First-principles data

Within GGA-PBEsol, monoclinic Ta$_{2}$W$_{2}$CN$_{3}$ in Pm, no. 6 (remark: without LO-TO splitting) is found to have a highest zone-center phonon of 706 cm⁻¹. monoclinic selenium in C2/m, no. 12 was studied in rVV10 (remark: without LO-TO splitting), where its highest zone-center phonon equals 353 cm⁻¹. When Se (trigonal selenium, P3121) is measured, the highest zone-centre phonon is 237 cm⁻¹ (single crystal, A1, Raman). orthorhombic BaSnZnSb$_{2}$ in Cmc2$_{1}$, no. 36 was studied in r²SCAN (remark: without LO-TO splitting), where its highest zone-center phonon equals 152 cm⁻¹. rhombohedral LaHfAs$_{2}$ in R$\bar{3}$m, no. 166 was studied in GGA-PBEsol (remark: without LO-TO splitting), where its highest zone-center phonon equals 206 cm⁻¹. trigonal CsNaHgF$_{6}$ in P312, no. 149 was studied in SevenNet-0 (machine-learned potential) (remark: without LO-TO splitting), where its highest zone-center phonon equals 335 cm⁻¹. Within r²SCAN, monoclinic Ba$_{2}$LaBiO$_{6}$ in C2/m, no. 12 (-1.5% [010] uniaxial strain) (remark: without LO-TO splitting) is found to have a highest zone-center phonon of 653 cm⁻¹. trigonal strontium hexafluoroplumbate in P312, no. 149 was studied in PET-MAD-S 1.6 (machine-learned potential) (remark: without LO-TO splitting), where its highest zone-center phonon equals 539 cm⁻¹. orthorhombic Mn$_{5}$As in Cmmm, no. 65 (fixed Co$_{5}$As cell) was studied in MACE-MPA-0 (machine-learned potential) (remark: without LO-TO splitting), where its highest zone-center phonon equals 219 cm⁻¹. Within PET-MAD-S 1.6+D3(BJ) (machine-learned potential), cubic magnesium polonide in F$\bar{4}$3m, no. 216 (remark: without LO-TO splitting) is found to have a highest zone-center phonon of 233 cm⁻¹. Within PET-OMat-S (machine-learned potential), Zr2SeS in Imma (remark: without LO-TO splitting) is found to have a highest zone-center phonon of 280 cm⁻¹. Within PET-OMat-S (machine-learned potential), L12 Pd$_{3}$Sn in Pm$\bar{3}$m, no. 221 (+3.6% biaxial strain parallel to (001)) (remark: without LO-TO splitting) is found to have a highest zone-center phonon of 185 cm⁻¹. Within GGA-PBEsol, cubic ScCu$_{4}$Au in F$\bar{4}$3m, no. 216 (remark: without LO-TO splitting) is found to have a highest zone-center phonon of 334 cm⁻¹. Within HSE, Hf2MnVPt4 in Cmmm, #65 (remark: without LO-TO splitting) is found to have a highest zone-center phonon of 236 cm⁻¹. tetragonal YSc$_{3}$Pd$_{4}$ in P4/mmm, no. 123 was studied in SevenNet-0 (machine-learned potential) (remark: without LO-TO splitting), where its highest zone-center phonon equals 196 cm⁻¹. CaHgC4N4S4 in I-4 was studied in r²SCAN (remark: without LO-TO splitting), where its highest zone-center phonon equals 2167 cm⁻¹. Within PET-OMat-S (machine-learned potential), rhombohedral Sn$_{3}$Si$_{4}$C$_{3}$ in R3m, no. 160 (+3% biaxial strain parallel to (0001)) (remark: without LO-TO splitting) is found to have a highest zone-center phonon of 817 cm⁻¹.